DFT results

vdW-DF2 predicts that Cu2HfHgS3Se (space group Cm) has a mean atomic volume of 24.7 A^3/atom.
HSE06 predicts that CdH6Si (space group R-3) (remark: doubtful) has a theoretical band gap Eg of 0.62 eV.
PBEsol predicts that C2NbTa (space group P3m1) has a formation enthalpy of -0.02 eV per atom.
r²SCAN predicts that Al2As2Ga3N3 (space group C2) (-1.5% biaxial strain in the (001) plane) has a mean atomic volume of 14.5 A^3/atom.
r²SCAN predicts that CoPt2Sc3 (space group P4/mmm) (at 4 GPa) has an average DOS within approximately ±0.2 eV of the Fermi level of 0.385 states/eV per atom and a spin polarization near EF of 29.08 %.
r²SCAN gives VIrRhCo (space group Pmmm) (at 4 GPa) an a-axis length of 3.588 Å, a lattice constant b of 3.720 Å, a length of lattice vector c of 3.744 Å, a density of 13.46 g cm⁻³, a mean nearest-neighbour (NN) spacing of 2.584 Å and a distance from cobalt to the closest atom in its first coordination shell of 2.584 Å.
PET-OMat-S (machine-learned potential) predicts that Ag2STe2 (space group C2/m) (+3% uniaxial strain along [010], other dimensions held) has a strain energy per atom of 4.366 meV per atom and a uniaxial stress σ (positive in tension) of 1.623 GPa.
PET-OMat-S (machine-learned potential) gives BCHf6Si2 (space group C2/m) a lowest zone-center optical phonon frequency (negative if imaginary) of 92.97 cm-1.
r²SCAN predicts that AuS2V (space group R-3m) has an average DOS within approximately ±0.2 eV of the Fermi level of 0.487 states/eV per atom and a ⟨vF⟩ of 3.437 10⁵ m/s.
PET-OMat-S (machine-learned potential) predicts that Mn4CuTe8 (space group F-43m) has a mean atomic volume of 26.5 A^3/atom.
r²SCAN gives CdGeK2 (space group Cmcm) a formation enthalpy of -0.21 eV per atom.
PBEsol predicts that CrFe4Rh (space group F-43m) (remark: doubtful) has a magnetic moment per atom of 0.91 μB per atom.
r²SCAN+D3(BJ)-ATM gives C10Br8 (space group P21/c) a lowest zone-center optical phonon frequency (negative if imaginary) of 16.60 cm-1, a mean electronic dielectric constant ε∞ of 3.521 and a long-wavelength index of refraction (isotropic average) of 1.876.
HSE06+D3(BJ) gives C22H10Cl4N2 (space group P-1) (at 4 GPa) an average electron effective mass of 1.17 mₑ.
r²SCAN predicts that BaO4Pb3 (space group P-62c) has a formation enthalpy of -1.72 eV per atom.
r²SCAN gives Co3Ga2GeSn (space group C2/c) (spins ferromagnetic) a magnetic moment per atom of 0.24 μB per atom.
rMS-RPBEl predicts that FePd5 (space group P4/mmm) has a magnetic moment per atom of 0.77 μB per atom.
r²SCAN gives O9Pb3Sc4 (space group R3) a mean atomic volume of 14.0 A^3/atom.
PET-OMat-S (machine-learned potential) gives Co4PbU (space group F-43m) a bulk modulus of 142 GPa.
SOGGA11 predicts that BaLaNiO6Sb (space group Cm) (remark: doubtful) has a hole effective mass (harmonic mean over directions) of 4.014 mₑ.
r²SCAN predicts that In7La4Li2MgPt2 (space group P1) (-1.5% biaxial strain in the (001) plane) has an average DOS within approximately ±0.4 eV of the Fermi level of 0.583 states/eV per atom, a strain energy per atom of 3.545 meV per atom and a half-trace of the in-plane stress tensor (compression negative) of -1.612 GPa.
HSE06 gives Al2W3 (space group R-3m) (remark: doubtful: it includes the strain energy of another functional's geometry) a formation enthalpy of 0.02 eV per atom.
PET-OMAD-S (machine-learned potential) gives Ag2InSeS2 (space group Cc) (remark: without LO-TO splitting) a highest-frequency Γ mode without LO–TO splitting of 305 cm-1.
ωB97X gives K2MoOCl5 (potassium pentachlorooxomolybdate(V)) (space group I4mm) (-3% uniaxial strain along [100]) a largest local magnetic moment (spin contribution) of 0.915 Bohr magnetons.